Computed values

Compound, Method, Remark, Calculated gate dielectric bandgap [eV]
a-Al0.6Nd0.4O1.5/Si, dielectric-dependent PBE0, a learned potential made the glass; this method failed its lab check; 4f levels left out, 6.348
a-Al0.6Si0.4O1.03N0.44/InP, dielectric-dependent PBE0, a learned potential made the glass; this method failed its lab check, 6.298
a-Al0.6Si0.4O1.24N0.31/GaN, dielectric-dependent PBE0, a learned potential made the glass, 6.672
a-Ta0.6P0.4O2.5/Si, dielectric-dependent PBE0, a learned potential made the glass; this method failed its lab check, 6.305
amorphous Zr0.9La0.1O1.95 on SiGe, dielectric-dependent PBE0, a learned potential made the glass; this method failed its lab check, 5.563
amorphous Hf0.8Nb0.2O2.1 on GaN, dielectric-dependent PBE0, a learned potential made the glass, 5.551
a-Mg0.8Al0.2O1.1/SiGe3, dielectric-dependent PBE0, a learned potential made the glass; this method failed its lab check, 6.068
a-Hf0.8Sc0.2O1.9/InGaSb2, dielectric-dependent PBE0, a learned potential made the glass; this method failed its lab check, 6.233
amorphous Al0.7Sc0.3O1.5 on monolayer MoTe2, dielectric-dependent PBE0, a learned potential made the glass; this method failed its lab check, 6.778
a-Sr0.6Nd0.4O1.2/4H-SiC, dielectric-dependent PBE0, a learned potential made the glass; 4f levels left out, 4.479
a-LuO1.29N0.14/4H-SiC, dielectric-dependent PBE0, a learned potential made the glass, 4.171
a-B0.7Al0.3O1.5/4H-SiC, dielectric-dependent PBE0, a learned potential made the glass, 9.243
a-Si0.6Be0.4O0.97N0.42/4H-SiC, dielectric-dependent PBE0, a learned potential made the glass, 6.960
a-La0.9Ga0.1O1.5/SiGe, dielectric-dependent PBE0, a learned potential made the glass; this method failed its lab check, 5.210
a-Si0.8Be0.2O1.8/Si, dielectric-dependent PBE0, a learned potential made the glass; this method failed its lab check, 9.292
a-Er0.6Nb0.4O1.9/GaN, dielectric-dependent PBE0, a learned potential made the glass; 4f levels left out, 5.370
a-Si0.8P0.2O2.1/GaAs, dielectric-dependent PBE0, a learned potential made the glass; this method failed its lab check, 9.227
a-Si0.8Sc0.2O1.9/Si, dielectric-dependent PBE0, a learned potential made the glass; this method failed its lab check, 9.053
a-Ta0.8Si0.2O2.4/GaN, dielectric-dependent PBE0, a learned potential made the glass, 6.054
a-Ti0.8Al0.2O1.9/GaAs, dielectric-dependent PBE0, a learned potential made the glass; this method failed its lab check, 4.718
a-Ta0.6Ti0.4O1.67N0.42/GaN, dielectric-dependent PBE0, a learned potential made the glass, 4.100
a-Zr0.7Hf0.3O1.22N0.52/4H-SiC, dielectric-dependent PBE0, a learned potential made the glass, 3.828
amorphous Y0.5Zr0.5O1.27N0.32 on GaN, dielectric-dependent PBE0, a learned potential made the glass, 4.502
a-B0.7Ca0.3O1.35/4H-SiC, dielectric-dependent PBE0, a learned potential made the glass, 8.288
a-Mg0.9Hf0.1O0.8N0.2/4H-SiC, dielectric-dependent PBE0, a learned potential made the glass, 4.250
a-Ge0.7Er0.3O1.85/GaN, dielectric-dependent PBE0, a learned potential made the glass; 4f levels left out, 5.880
a-Mg0.6Si0.4O1.02N0.25/SiGe, dielectric-dependent PBE0, a learned potential made the glass; this method failed its lab check, 5.773
a-Si0.8Al0.2O1.38N0.35/4H-SiC, dielectric-dependent PBE0, a learned potential made the glass, 7.481
a-Ta0.9Si0.1O2.45/Ge, dielectric-dependent PBE0, a learned potential made the glass; this method failed its lab check, 5.789
a-Sc0.9Ga0.1O1.5/GaN, dielectric-dependent PBE0, a learned potential made the glass, 5.910
amorphous Be2Y2O5 on GaN, dielectric-dependent PBE0, a learned potential made the glass, 6.579
a-Ge0.6Zr0.4O2/1L-WS2, dielectric-dependent PBE0, a learned potential made the glass; this method failed its lab check, 6.335